Computed values

N_O in amorphous In-Ga-Zn-O (In:Ga:Zn = 1:2:1), at an O site originally bonded to Ga at 1.95 Å, Ga at 1.98 Å, Zn at 2.03 Å, In at 2.16 Å, Fermi level at the conduction band minimum, against ½N2 and ½O2; HSE06 (remark: a learned potential made the glass; not checked against measurements, and a related check on crystals missed; one site in one model); formation energy in charge state +1: 5.30 eV; formation energy in charge state -1: 3.34 eV
fluorine substituting for oxygen in amorphous gallium zinc oxide with Ga:Zn = 1:2, at an O site originally bonded to Ga at 1.92 Å, Zn at 1.96 Å, Zn at 1.99 Å, Zn at 2.09 Å; HSE06 (relaxed in HSE06) (remark: a learned potential made the glass; not checked against measurements; one site in one model; includes a lasting rearrangement of the glass); energy of the oxygen vacancy filling reaction with half a molecule of F2 (defect charge 0 unfilled and +1 filled, Fermi level at the conduction band minimum, negative if favoured): -3.56 eV; energy of the oxygen vacancy filling reaction with half a molecule of F2 (defect charge +2 unfilled and +1 filled, Fermi level at the conduction band minimum, negative if favoured): -4.32 eV
[SnCl2(H2O)2] = [SnCl2(OH)]⁻ + H2O + H⁺ in water; PBE0-D3(BJ)/SMD//B3LYP-D4 with 12 explicit outer waters (remark: the same calculation in ωB97M-V/SMD missed its lab check; the method's mean absolute error on like measurements is 2.2 log units); acidity constant pK_a at 25 °C: -0.6
Ru atom inserted into amorphous Hf2Si2O5N2, charge 0, mean over cells; PBEsol on r2SCAN geometries (remark: not checked against measurements; a learned potential made the glass); activation barrier for moving 10 Å from the ground-state site: 2.88 eV
Ge–O bond-breaking reaction in the etching of SiGe oxide by aqueous HF with H3O⁺, modeled by the Ge(OH)3-OSi(OH)3 cluster, 3 further explicit waters, etchant at 1 mol/L, its parts already together, an alternative to the lowest path found, associative path; r2SCAN-D4/SMD//B3LYP-D4 (remark: this method missed its lab check); Gibbs free energy barrier at 25 °C (largest rise from the reactants or any preceding minimum): 27.8 kJ/mol
fcc Rh(111) / 7 atomic planes of N-terminated WC-type TaN(0001) / fcc Rh(111) junction, listed from the bottom up, matched at 16:13:16 surface cells, strained by up to 1%, each crystal's close-packed rows turned from the last one's by 14° then 14°, the two leads twinned; r2SCAN + Landauer transport (remark: this method missed its lab check on sharp joins of pure metals; an idealized interface; it has moments that may be an artifact); RA product: 9.06 fΩ m²; electron reflection coefficient R (mean): 95.3 %; conductance per area from the Landauer formula: 0.1051 ×10¹⁵ S/m²
amorphous InGaO_x (In/Ga = 1/2), Ga atom (bonded to 5 O and 1 H; to 5 O without the defect; 1.76 Å from the defect) at an O vacancy holding one H (charge +1; as H on metal; the missing O was bonded to 2 In and 2 Ga; nearest metals Ga at 1.8 Å, Ga at 2.2 Å, In at 2.3 Å, In at 2.7 Å and Ga at 3.5 Å); r2SCAN (remark: such values missed their lab check; a learned potential made the glass; includes a lasting rearrangement of the glass; the sign means little, as η is near 1); ⁷¹Ga QCC (C_Q): 14.4 MHz; electric field gradient asymmetry parameter: 0.97
gaseous [LaEt3]2; PBE0-D3(BJ); shortest La-C bond in the coordination sphere of the central atom: 2.495 Å; maximum centre–ligand La–C bond distance: 2.731 Å; IAO charge on the central La: 1.00 e; central-atom La charge from Bader charge analysis: 1.82 e; internuclear distance between the central atoms: 2.861 Å
tetragonal (P42/nmc) HfO2 doped with 6.25 at.% Ce (cation basis), clamped to the polar phase's (111) plane at +1% biaxial strain, in its own lowest orientation, one quasi-random Hf30Ce2O64 cell; r2SCAN+rVV10 (remark: the tetragonal cell is distorted, and is tetragonal only on average; the atoms moved further after the cell was relaxed, which leaves some stress); density: 10.216 g cm⁻³; effective infrared-active mode frequency: 204 cm^-1
dried amorphous SiO2, with strained, exposed Si and 1.4 free OH per nm², intact adsorbed H2S, coverage 0.69 per nm²; r2SCAN on r2SCAN+rVV10 geometries (remark: one small patch, and a learned potential made the glass; the surface is metastable, as it has a lower form); E_vac(with adsorbate) − E_vac(without adsorbate): -0.67 eV
gas-phase dissociation OsMe → Os + CH3; CCSD(T)//ωB97X-D3(BJ) (remark: not checked against measurements); D_0: 2.36 eV
oxygen vacancy in amorphous indium–gallium–zinc oxide (In:Ga:Zn atomic ratio 5:1:3); HISS (remark: a learned potential made the glass; not checked against measurements; leaves out sites that trap nothing; some of its traps are shallow in r2SCAN, and may ionise in a larger cell); spread (1σ) of the +2/0 defect transition level over sites: 0.26 eV; site-to-site variation (standard deviation) of the +2/0 level, after any energetically favourable hop at each charge: 0.28 eV; std. dev. over sites of the (+2/0) charge-state transition level, both charges at a fixed site: 0.28 eV
gas-phase ion-pair formation e⁻ + B(NMe2)2 → B(NMe2)⁺ + NMe2⁻ + e⁻; CCSD(T)//ωB97X-D3(BJ) (remark: not checked against measurements); thermochemical reaction threshold ΔE(0 K): 11.13 eV
gas-phase dissociation MoMeF3 → MoMeF2 + F; B2GP-PLYP-D3(BJ)//ωB97X-D3(BJ) (remark: not checked against measurements); D_0: 5.08 eV
A15 Nb3Sb, r2SCAN structure; LAK; ρ₀ × λ, isotropic constant electron mean free path: 31.9 ×10⁻¹⁶ Ω m²
F_O in amorphous In-Ga-Zn-O (In:Ga:Zn = 4:2:3), at an O site originally bonded to Zn at 1.94 Å, In at 2.12 Å, In at 2.24 Å, In at 2.28 Å, Fermi level at the conduction band minimum, against ½F2 and ½O2; HSE06 (remark: a learned potential made the glass; not checked against measurements; one site in one model); formation energy in charge state +1: -1.10 eV; formation energy in charge state -1: -0.17 eV
a-Si3N4 with 4.3 NH2/nm² and 4.3 NH/nm², reaction N-H* + MoOF4 → N-MoOF3* + HF, 1.16 nm² cell, gas at 10 Pa; transition-state theory on r2SCAN+rVV10 (remark: this method missed its lab check on sticking probabilities; its edge-sharing tetrahedra may be unusually reactive; one patch of a glass that a learned potential made; the slab has a lower form; with estimated vibrations); log10 k_r (reverse reaction, k_r in s⁻¹) at 250 °C: 10.3; log10 γ (γ = reaction probability per collision) at 250 °C: 0.0
Si-terminated C54-TiSi2(111) with one Ti atom 1.0 Å below the surface replaced by S, axes a < b < c, S relaxes off the site; BEEF-vdW on rescaled rev-vdW-DF2 geometries (remark: the same calculation in rev-vdW-DF2 missed its lab check on pure metals; the clean surface is partly reconstructed; metastable, as the impurity lies lower away from the site); incorporation energy of S in place of Ti (vs. gaseous H2S less H2 for S, crystalline Ti for the removed atom): 1.41 eV; ΔE_seg (this site minus the equivalent site at 4.7 Å depth): -2.64 eV
hydroxylated bixbyite In2O3(111) slab carrying 3.4 bridge-bonded OH per nm², gain peak (mostly the umbrella of CH3 bonded to Si; the lower in wavenumber of 2 such) in the infrared difference spectrum (after less before, reacting groups only, field normal to the surface, 20 cm-1 line width) of the step O-H* + SiMe3(NMe2) → O-SiMe3* + HNMe2, 1.8 nm² cell; r2SCAN+rVV10 (remark: such values missed their lab check in r2SCAN+rVV10; noisy force constants; the product may have lower forms); harmonic wavenumber: 1248 cm^-1
NTi [Fm-3m], freestanding 1.1 nm (111) film, 9 atomic layers, both faces Ti-terminated, 300 K, current along [10-1], by projection on atomic spheres; r2SCAN (remark: magnetic here, unlike the bulk, perhaps spuriously); relative contribution of atomic layer 1 from the top (titanium) to the ballistic conductance: 25.1 %; relative contribution of atomic layer 2 from the top (nitrogen) to the ballistic conductance: 1.2 %; relative contribution of atomic layer 3 from the top (titanium) to the ballistic conductance: 13.0 %; relative contribution of atomic layer 4 from the top (nitrogen) to the ballistic conductance: 1.8 %; relative contribution of atomic layer 5 from the top (titanium) to the ballistic conductance: 17.7 %
isolated Ru adatom on Ta(110) whose top layer contains Ga at a fraction of 1/4; r2SCAN+rVV10 (remark: not checked against measurements; the added element's arrangement is assumed); E_a for hopping along the fast-diffusion direction: 1.258 eV; exchange-mechanism migration barrier of the adatom at the surface: 0.931 eV
gas-phase reaction Si2Cl6 → SiCl3 + SiCl3; PBE0-D3(BJ); bond dissociation energy at 298 K (as an enthalpy): 307.9 kJ/mol; molar reaction entropy Δ_rS_m at 298 K and 1 bar: 194 J/(mol K)
polar orthorhombic (Pca21) Hf0.5Zr0.5O2 with Ba on 3.12% of the cation sites and compensating vacancies on 1.56% of the O sites, (001) film at +3% biaxial strain, one quasi-random Zr16Hf15BaO63 cell; PBEsol (remark: not checked against measurements); lattice constant a: 5.420 Å; lattice constant b: 5.188 Å; unit-cell dimension along the c axis: 5.003 Å
WO2(NH2) → WO(NH2) + O (gas phase); CCSD(T)//ωB97X-D3(BJ) (remark: not checked against measurements); D_0: 7.50 eV